[r2SCAN molecular dynamics] Si(100)-(2×1) with Br-saturated dimers (1 Br on each dimer Si), one impact of a neutral 5 eV F atom, normal incidence, b(Br) = 0.93 Å and b(Si) = 0.70 Å, with Br 2.1 Å above the top and Si at it, T_s = 0 K, taken at maximum projectile force (remark: one trajectory, not a mean): force F exerted on the projectile = 16.0 eV/Å, projectile–nearest Br distance = 1.52 Å, instantaneous penetration depth of the projectile from the topmost host atom (negative above it) = -3.22 Å, kinetic energy carried by the projectile = 2.34 eV
[r2SCAN+rVV10] a vacancy of W beside an adatom of H in free-standing monolayer 2H-WSe2 (remark: such values missed their lab check): charge-state transition level (2-/-) under the CBM = -0.19 eV
[DD-PBE0 on HSE06 geometries] 4H-SiC (P63mc), Ga on Si's site next to interstitial F, 4H polytype, charge -1, spin 1/2, on the hexagonal site of Si, about C1 symmetry, nucleus: C with 4 Si at 1.87 to 1.89 Å, 2.82 Å from the atom with the most spin (remark: this charge is never the stable one): carbon-13 contact hyperfine coupling = 22.3 MHz, axial component b of the carbon-13 hyperfine tensor (A∥ = a + 2b) = 6.12 MHz, spin density integrated over the atom's Voronoi cell = 0.057 electrons
[DD-r2SCAN] monoclinic HfO2 (P21/c), S on O's site next to a vacancy of O, on the O site with 3 Hf neighbours at a mean 2.08 Å and the O site with 3 Hf neighbours at a mean 2.08 Å, net spin 0 μB at charge 0 and 1 μB at charge -1, in a metastable form at charge 0 (remark: one charge is never the lowest (negative U)): ΔQ (0/-1) = 2.98 amu^½ Å, maximum atomic displacement between charge states 0 and -1 = 0.17 Å
[r2SCAN+rVV10] BaTiO3 (perovskite, 8 f.u.) with Mg-for-Ti substitution (×1) and O vacancy (×1), minimum-energy configuration among those sampled, fully optimized, Cm symmetry, a ≤ b ≤ c in pseudocubic notation (remark: not checked against measurements; includes local shifts around the defects): polar displacement parallel to a averaged over titanium sites = 0.057 Å, average b-axis polar displacement of titanium atoms = 0.057 Å, mean polar off-centring of titanium along the c axis = 0.078 Å
[PBEsol ΔSCF on r2SCAN+rVV10 geometries] α-cristobalite SiO2(101) with 4.9 single silanols per nm², C atom (in C2H6O2Si; bonded to 3 H and O; one of 2 alike) of the adsorbed product of the step O-Si(nPr)(OMe)2* + H → O-Si(OMe)2* + C3H8 (earlier: Si(nPr)(OMe)3 binds at O-H and loses OMe as MeOH), coverage 0.61 per nm² (remark: not checked against measurements; the product may have lower forms): core-level C 1s binding-energy shift (relative to C bonded to 3 H and O in gaseous Si(nPr)(OMe)3, a mean over 3 such atoms) = 0.20 eV
[ωB97M-V/SMD//B3LYP-D4] Ge–Si bond oxidation by aqueous H2O2/NH3 in the Ge(OH)3-SiH3 cluster model of SiGe, stepwise oxidation by 1 molar preassociated etchant with 3 added explicit waters (remark: this method missed its lab check; the change with temperature is unreliable; ωB97M-V's barriers for Ge and SiGe are far above those from measured etch rates): Gibbs free energy barrier at 80 °C (largest rise from the reactants or any preceding minimum) = 64.3 kJ mol⁻¹, base-10 logarithm of the per-bond Eyring rate in s⁻¹ at 80 °C and a pre-associated etchant concentration of 1 mol L⁻¹ = 3.4
[r²SCAN] tungsten disilicide (WSi2) (I4/mmm), iridium diffusing by the vacancy mechanism, begun from Ir on an Si site and an Si vacancy, lowest pair configuration with Ir relocated to an W site (remark: this method missed its lab check; may not be converged with the cell's size; an upper bound; sensitive to the numerical settings): diffusion activation energy at constant vacancy concentration = 0.34 eV